Simulation summary

Task: estimate the PBEsol result for trigonal Sn2GeTe3 [P-3m1] (biaxially strained by +2% in the (11-20) plane) (remark: doubtful).
Answer: total energy per atom referenced to zero strain 6.549 meV per atom

Q: What does SevenNet-0 (machine-learned potential) give for hexagonal LaH2F [P6/mmm] (-0.8% axial strain in the [11-20] direction)?
A: The total energy per atom referenced to zero strain is 0.332 meV per atom and the uniaxial stress (+ tensile, − compressive) is -0.746 GPa.

Q: What does PET-OMat-S (machine-learned potential) give for rhombohedral Li16Nb2N8O [R-3] (biaxially strained by +0.75% in the (11-20) plane)?
A: The total energy per atom referenced to zero strain is 0.567 meV per atom and the average of the two in-plane principal stresses (tension taken as positive) is 1.215 GPa.

Task: estimate the MACE-MPA-0+D3(BJ) (machine-learned potential) result for BaSrZr2O6 [P4/mmm] (+0.8% uniaxial strain along [001]).
Answer: total energy per atom referenced to zero strain 0.823 meV per atom and uniaxial stress (+ tensile, − compressive) 2.185 GPa

Task: estimate the PBE result for tetragonal manganese mononitride [I-4m2] ((001) plane strained biaxially by +1.5%, remaining dimensions unchanged) (remark: doubtful).
Answer: total energy per atom referenced to zero strain 4.512 meV per atom

Task: estimate the PET-OMAD-S (machine-learned potential) result for HfTiMo2CN3 [P3m1] (+2.4% uniaxial strain along [1-100]).
Answer: total energy per atom referenced to zero strain 7.038 meV per atom and uniaxial stress (+ tensile, − compressive) 9.061 GPa

Q: What does PET-OMat-S (machine-learned potential) give for rhombohedral Si2CGe [R3m] (+3% [0001] uniaxial strain, lateral dimensions fixed)?
A: The total energy per atom referenced to zero strain is 9.960 meV per atom and the uniaxial stress (+ tensile, − compressive) is 6.684 GPa.

Task: estimate the SevenNet-0 (machine-learned potential) result for tetragonal ordered Ta0.5Nb0.5VO5 [P4] (+2.4% [001] uniaxial strain, lateral dimensions fixed).
Answer: total energy per atom referenced to zero strain 2.457 meV per atom and uniaxial stress (+ tensile, − compressive) 2.171 GPa

Task: estimate the GFN1-xTB (tight binding) result for monoclinic ordered W0.25Mo0.75S1.25Se0.75 [Pm] (under +2.25% shear between [010] and [001]) (remark: doubtful: it relaxed to a cell whose proportions differ from the given one's by over 8%).
Answer: total energy per atom referenced to zero strain 0.296 meV per atom and shear stress σ_s 0.217 GPa

Q: What does MEAM (force field) give for CoCu [P63/mmc] (-0.8% uniaxial strain along [1-100])?
A: The total energy per atom referenced to zero strain is 0.464 meV per atom and the uniaxial stress (+ tensile, − compressive) is -1.576 GPa.

Task: estimate the PET-OMat-S (machine-learned potential) result for SiGe [P63/mmc] (+2.4% uniaxial strain along [11-20]).
Answer: total energy per atom referenced to zero strain 4.811 meV per atom and uniaxial stress (+ tensile, − compressive) 2.920 GPa

Task: estimate the PBEsol result for orthorhombic hafnium germanate [Cmmm] (biaxially strained by -2.4% in the (010) plane).
Answer: total energy per atom referenced to zero strain 29.23 meV per atom and average of the two in-plane principal stresses (tension taken as positive) -18.39 GPa

Q: What does PBE give for hexagonal NbRuB [P-62m] (+3% [11-20] uniaxial strain, lateral dimensions fixed) (remark: doubtful)?
A: The total energy per atom referenced to zero strain is 14.83 meV per atom.

Q: What does EAM (force field) give for L10 AuAg ((100) plane strained biaxially by +1%, remaining dimensions unchanged)?
A: The total energy per atom referenced to zero strain is 2.975 meV per atom and the average of the two in-plane principal stresses (tension taken as positive) is 2.752 GPa.

Task: estimate the PET-OMat-S (machine-learned potential) result for tetragonal spinel ZnV2O4 (+2.4% axial strain in the [110] direction) (remark: doubtful).
Answer: total energy per atom referenced to zero strain 2.005 meV per atom and uniaxial stress (+ tensile, − compressive) 2.390 GPa

Task: estimate the PBE+D3(BJ) result for β-rhenium(IV) chloride [P2/c] (+2% [001] uniaxial strain, lateral dimensions fixed).
Answer: total energy per atom referenced to zero strain 0.235 meV per atom and uniaxial stress (+ tensile, − compressive) 0.366 GPa

Q: What does PBE give for triclinic YIn2Ga9N12 [P1] (biaxially strained by +3% in the (010) plane)?
A: The total energy per atom referenced to zero strain is 19.45 meV per atom and the average of the two in-plane principal stresses (tension taken as positive) is 7.784 GPa.

Task: estimate the PBE+D3(BJ) result for tetragonal bismuth(III) oxychloride [P4/nmm] (+2% axial strain in the [001] direction).
Answer: total energy per atom referenced to zero strain 0.608 meV per atom and uniaxial stress (+ tensile, − compressive) 0.664 GPa

Q: What does LDA give for L21 TiFe2Sn (under +1.12% shear between [001] and [110])?
A: The total energy per atom referenced to zero strain is 0.606 meV per atom and the shear stress σ_s is 1.345 GPa.

Q: What does non-SCC DFTB (tight binding) give for orthorhombic silicon(IV) oxide [Fddd] (+0.5% axial strain in the [100] direction)?
A: The total energy per atom referenced to zero strain is 0.124 meV per atom and the uniaxial stress (+ tensile, − compressive) is 0.611 GPa.

Q: What does PET-MAD-S 1.6 (machine-learned potential) give for monoclinic Ga6AsSb5 [Cm] (biaxially strained by -0.5% in the (001) plane)?
A: The total energy per atom referenced to zero strain is 0.497 meV per atom and the average of the two in-plane principal stresses (tension taken as positive) is -0.570 GPa.

Task: estimate the PET-OMat-S (machine-learned potential) result for NiAs-type AuSn (biaxially strained by +2% in the (10-10) plane).
Answer: total energy per atom referenced to zero strain 4.609 meV per atom and average of the two in-plane principal stresses (tension taken as positive) 1.469 GPa

Task: estimate the r2SCAN result for trigonal In5GaN6 [P3m1] (-3% [11-20] uniaxial strain, lateral dimensions fixed).
Answer: total energy per atom referenced to zero strain 10.47 meV per atom and uniaxial stress (+ tensile, − compressive) -7.324 GPa

Task: estimate the MACE-MPA-0 (machine-learned potential) result for Hf2TiVN4 [P2/m] (-2.4% biaxial strain in the (001) plane, other dimensions held).
Answer: total energy per atom referenced to zero strain 21.77 meV per atom and average of the two in-plane principal stresses (tension taken as positive) -14.77 GPa

Task: estimate the MEAM (force field) result for L12 Ni3Mn (biaxially strained by +1% in the (111) plane).
Answer: total energy per atom referenced to zero strain 2.205 meV per atom and average of the two in-plane principal stresses (tension taken as positive) 3.053 GPa

Task: estimate the PET-OMat-S (machine-learned potential) result for 10H-ZnS [P63mc] (+3% uniaxial strain along [11-20]).
Answer: total energy per atom referenced to zero strain 5.084 meV per atom and uniaxial stress (+ tensile, − compressive) 2.606 GPa

Task: estimate the PET-OMAD-S (machine-learned potential) result for rhombohedral Nb3WMo3 [R3m] (biaxially strained by +2% in the (0001) plane).
Answer: total energy per atom referenced to zero strain 13.45 meV per atom and average of the two in-plane principal stresses (tension taken as positive) 6.355 GPa

Q: What does PET-OMat-S (machine-learned potential) give for orthorhombic Cu6InBi [Pmm2] (biaxially strained by +1.2% in the (001) plane)?
A: The total energy per atom referenced to zero strain is 1.456 meV per atom and the average of the two in-plane principal stresses (tension taken as positive) is 1.242 GPa.

Q: What does PBEsol give for monoclinic GeSi5 [Pm] (under +2.4% shear between [010] and [001])?
A: The total energy per atom referenced to zero strain is 2.017 meV per atom and the shear stress σ_s is 1.304 GPa.

Task: estimate the rigid-ion Morse (force field) result for orthorhombic MnZnO2 [Pmc2_1] (biaxially strained by -1% in the (001) plane).
Answer: total energy per atom referenced to zero strain 0.970 meV per atom and average of the two in-plane principal stresses (tension taken as positive) -1.267 GPa

Q: What does MACE-MPA-0 (machine-learned potential) give for orthorhombic NbV [Cmmm] (under +2.25% shear between [100] and [001])?
A: The total energy per atom referenced to zero strain is 0.128 meV per atom and the shear stress σ_s is 0.129 GPa.

Q: What does PBEsol give for a sheet of ordered InSe0.5S0.5 (in-plane strain: -1.5%, biaxial)?
A: The total energy per atom referenced to zero strain is 3.756 meV per atom and the average in-plane stress (tensile positive) is -1.206 N/m.